First-principles data

## tetragonal Fe2B, Ge replacing Fe, sublattice concentration 1/16
HISS results
average DOS within approximately ±0.4 eV of the Fermi level: 0.223 states/eV per atom
degree of spin polarisation around EF: -12.28 %
net spin magnetic moment per cell: 39.61 μB
largest local spin magnetic moment μ_spin: 2.978 μB

## HfTe(11-20) (P-6m2), 9.2 Å thick
LDA results
average DOS within approximately ±0.2 eV of the Fermi level: 0.629 states/eV per atom

## CaPdAlSi2(100) (I-4m2), 8.1 Å thick
LDA results
remark: doubtful
average DOS within approximately ±0.2 eV of the Fermi level: 0.363 states/eV per atom

## TiTa2Se4(010) (C2/m), 8.5 Å thick
BEEF-vdW results
net spin moment: 0.19 μB per atom

## K2Sn4SeS7 (P1)
LC-ωPBE results
calculated energy band gap: 7.50 eV

## LiBa4Sb3O12 (Im-3m), Sr replacing Ba, sublattice concentration 1/8
r2SCAN results
lattice parameter a: 8.215 Å
mean distance between the dopant and its 12 nearest neighbours: 2.867 Å
volume change per atom: -0.870 %

## MgAl2GeN4 (Pm), S substituting for N (next to 1 Al, 1 Ge and 2 Mg), 1 in 16
r2SCAN results
net spin magnetic moment per cell: 1 μB
largest local spin magnetic moment μ_spin: 0.145 μB

## TiTa2W8, (001) film, about 14 Å thick (on the ordered crystal's own axes), with Nb for the outermost W
WC results
average DOS within approximately ±0.2 eV of the Fermi level: 0.749 states/eV per atom

## Ba2ZrRhO6 (Fm-3m), Nb replacing Zr, sublattice concentration 1/4
r2SCAN results
ΔE_sub: 0.69 eV

## Cd2ZnTe3 (C2)
r2SCAN results
mean atomic volume: 32.9 Å3/atom

## Mg2AgGaS4 (Fmm2)
HSE06 results
optical transition energy (median): 7.851 eV

## CsAgCl2, (001) film, about 11 Å thick, with Au for the outermost Ag
PBEsol results
mean nearest-neighbor separation: 2.723 Å
vertical height h between the lowest and highest atoms: 9.304 Å
separation between a replacement atom and the closest atom in the rest of the thin film: 2.447 Å

## SrRuP (P4/nmm), (100) surface, 8.0 Å film
PBEsol results
vacuum work function: 3.44 eV

## CuTiO3 (P-1), N replacing O (site 3 of 3), sublattice concentration 1/18
LDA results
remark: doubtful
net spin magnetic moment per cell: 0.000 μB
largest local spin magnetic moment μ_spin: 0.000 μB

## Hf3Zr2N4(110) (C2/m), 6.0 Å thick
HSE06 results
vacuum work function: 3.45 eV

## CsMoO3 (P21/m), (001) surface, 14.2 Å film
r2SCAN results
conduction band minimum below the vacuum level: 1.57 eV